crystal, case, theory, result
formation of RhH(CH2CHCH2)(CH3O)(CO)2 from Rh(CH2CHCH2)(CO)2 and CH3OH by gas-phase oxidative addition, -, ωB97X-D3(BJ), "Rh partial charge in the first reactant (Hirshfeld scheme) 0.16 e; bond distance d(O–H) (reactant 2, reacting bond) 0.96 angstrom; BO_Mayer(O–H) of the reacting bond in reactant 2 0.98; Hirshfeld charge of the oxygen atom in the second reactant -0.26 e"
gas-phase oxygen transfer Rh(EtCp) + N2O → RhO(EtCp) + N2, -, ωB97X-D3(BJ), "Rh partial charge in the first reactant (Hirshfeld scheme) 0.23 e; bond distance d(N–O) (reactant 2, reacting bond) 1.18 angstrom; BO_Mayer(N–O) of the reacting bond in reactant 2 1.74; Hirshfeld partial charge on N at the reaction site of the second reactant 0.22 e"
the gas-phase oxidative addition Rh(CH2CHCH2)(CO) + N2H4 → Rh(CH2CHCH2)(NH2)2(CO), -, ωB97X-D3(BJ), Rh partial charge in the first reactant (Hirshfeld scheme) 0.19 e; bond length r(N–N) for the reacting bond of reactant 2 1.42 angstrom; Mayer bond order for the N-N bond of the second reactant that undergoes reaction 1.08; Hirshfeld partial charge on N at the reaction site of the second reactant -0.23 e
HI oxidative addition at Rh(Me-amd)(CO)2 forming RhH(Me-amd)I(CO)2 in the gas phase, "Me-amd: N,N'-dimethylacetamidinate", ωB97X-D3(BJ), "Rh partial charge in the first reactant (Hirshfeld scheme) 0.22 e; bond distance d(I–H) (reactant 2, reacting bond) 1.61 angstrom; BO_Mayer(I–H) of the reacting bond in reactant 2 0.99; Hirshfeld charge of the iodine atom in the second reactant -0.06 e"